Computed values

- tetragonal Ni2CuSi (space group I4/mmm): RPA on RPBE's orbitals, for r2SCAN's lowest face surface energy in the random phase approximation 1.77 J m-2
- hexagonal RbScO2 (space group P6_3/mmc): RPA on RPBE's orbitals, for r2SCAN+rVV10's lowest face surface energy in the random phase approximation 0.82 J m-2
- cubic LiBr (space group F-43m): RPA on RPBE's orbitals, for r2SCAN+rVV10's lowest face surface energy in the random phase approximation 0.26 J m-2
- cubic Ca2Ir (space group Fm-3m): RPA on RPBE's orbitals, for r2SCAN+rVV10's lowest face surface energy in the random phase approximation 0.74 J m-2